{"compound": "YHfFe10", "space_group": "Pmmm", "method": "r²SCAN", "maximum ρλ over the transport axes [×10⁻¹⁶ Ω m²]": 20.0, "spin polarisation of the current [%]": 45}
{"compound": "FrK5I6", "space_group": "C2/m", "method": "r2SCAN+rVV10", "Bader partial charge averaged over Fr sites [e]": 0.80, "Bader partial charge averaged over K sites [e]": 0.83, "Bader partial charge averaged over I sites [e]": -0.83}
{"compound": "La5YP6", "space_group": "C2/m", "method": "r2SCAN+rVV10", "interband imaginary permittivity ε″ at 0.5 eV": 10, "interband imaginary permittivity ε″ at 0.75 eV": 10, "interband imaginary permittivity ε″ at 1 eV": 9.3, "interband imaginary permittivity ε″ at 1.25 eV": 8.5, "interband imaginary permittivity ε″ at 1.5 eV": 8.2, "interband imaginary permittivity ε″ at 2 eV": 8.3}
{"compound": "CaS3O10", "space_group": "P2_1/c", "method": "r²SCAN", "number of electrons in occupied 3p states per S atom": 1.4, "barycentre of the filled part of the S 3p band referenced to the valence band edge Ev [eV]": -6.53, "number of electrons in occupied 2p states per O atom": 4.8, "barycentre of the filled part of the O 2p band referenced to the valence band edge Ev [eV]": -3.06}
{"compound": "Sc3GeTe2", "space_group": "C2/c", "method": "r²SCAN", "dNN(Sc–Ge) [Å]": 2.72, "dNN(Sc–Te) [Å]": 2.90}
{"compound": "BaSrCa2Ni", "space_group": "P4/mmm", "method": "r²SCAN", "G-modulus [GPa]": 11.3, "Young's modulus E [GPa]": 28.7, "Poisson's ratio ν": 0.27, "mass density [g/cm3]": 3.03, "bulk modulus B [GPa]": 20.5, "AU": 0.07}
{"compound": "ZnInCl5", "space_group": "C2/c", "method": "r2SCAN+rVV10", "E above hull [meV/atom]": 69, "E_coh [eV per atom]": 2.93, "mass density [g/cm3]": 3.25}
{"compound": "C2H6O6S2Zn", "space_group": "Cc", "method": "r2SCAN+rVV10", "principal component of the electric field gradient at the zinc site [×10²¹ V/m²]": -2.84, "ηQ(Zn)": 0.39, "magnitude of e²qQ/h at the Zn site [MHz]": 8.37, "highest Zn NQR frequency [MHz]": 2.44}
{"compound": "NbMoIr6", "space_group": "P-6m2", "method": "r²SCAN", "ΔEf [eV per atom]": -0.52}
{"compound": "Sn3As4", "space_group": "C2/m", "method": "r2SCAN+rVV10", "dNN(As–As) [Å]": 2.37, "dNN(Sn–As) [Å]": 2.67}
{"compound": "Ba2YbCmO6", "space_group": "Fm-3m", "method": "r²SCAN", "effective DOS Nv (T = 300 K) [cm^-3]": 1.9e+20, "splitting between the top valence band and the next same-spin band [eV]": 0.05, "absolute VBM↑–VBM↓ separation [eV]": 0.87}
{"compound": "gold difluoride", "space_group": "Cmce", "method": "r2SCAN+rVV10", "conduction-band effective mass [m_e]": 2.20}